First-principles data

formula & system & method & remark & NQCC C_Q for ¹⁷O [MHz] & asymmetry parameter η of the electric field gradient tensor \\
\hline
amorphous InGaZnO$_{4}$ cooled from the melt at 270 K/ps & O atom (bonded to 2 In and 1 Ga; 3.04 Å from the defect) at interstitial H (charge +1; as a hydroxyl; nearest metals Ga at 2.4 Å, Zn at 2.6 Å, Ga at 2.6 Å, In at 2.7 Å and In at 2.7 Å) & r2SCAN meta-GGA & such values missed their lab check; a learned potential made the glass & 5.12 & 0.59 \\